Calculated properties

PET-OMat-S (machine-learned potential) predicts that BaSe2S (P-421m, #113) has an average volume per atom of 29.0 Å3/atom.